formula & symmetry & case & functional & average distance from each atom to its closest neighbor [Å] & film thickness (nucleus to nucleus) [Å] & shortest interatomic distance d$_{min}$ [Å] \\
\hline
V2GaC & R3m & (11-20) surface, 8.7 Å film & DFT (PBEsol) & 2.119 & 7.376 & 1.879 \\
monoclinic La$_{4}$CoCl$_{5}$ & No. 12 & (010) facet, film thickness 8.7 Å & DFT (r2SCAN) & 2.688 & 7.067 & 2.281 \\
MgV4AlC2 & P-6m2 & (11-20) surface, 5.8 Å film & DFT (r2SCAN) & 2.156 & 4.608 & 1.890 \\
NiAsS & Pca21 & (100) surface, 11.2 Å film & DFT (r2SCAN) & 2.294 & 9.904 & 2.273 \\